DFT results

| Compound | Space group | Case | Method | Remark | Average electron effective mass [mₑ] | experimental value |
|---|---|---|---|---|---|---|
| MgCd2ZnS4 | P3m1 | +2% uniaxial strain along [1-100] | DFT (r2SCAN) | - | 0.20 | - |
| HfRb2F6 | P-3m1 | - | RPBE | - | 0.56 | - |
| 2H-InCuO2 | P6_3/mmc | uniaxial strain ∥ [0001]: +1% | DFT-PBEsol | doubtful: the gap is so narrow that the bands may be inverted | 0.47 | - |
| cubic perovskite PbSnO3 | Pm-3m | - | GLLB-SC | - | 0.30 | - |
| LuBi2O4Cl | P4/mmm | - | PBE+U | - | 0.27 | - |
| CsSr2AsCl2 | P-6m2 | - | WC | - | 0.24 | - |
| SnTiHfSiO8 | I-4m2 | external pressure of 8 GPa | DFT (r2SCAN) | - | 2.38 | - |
| Al2O3 | R-3 | biaxially strained by -4.5% in the (0001) plane, cell otherwise fixed | mBJ | - | 0.45 | - |
| Hf2SrPbO6 | Fm-3m | - | DFT-PBEsol | - | 0.36 | - |
| Ag2Se | Pn-3m | - | PBE+D3 | doubtful | 0.27 | Ag2Se (P212121): electron mass = 0.1 m_e (in equilibrium with selenium) |
| GaScYN3 | Imm2 | - | DFT-PBE | - | 0.37 | - |
| ZnHg2Te3 | C2 | under biaxial strain of -1% in the (001) plane | DFT (LDA) | - | 0.22 | - |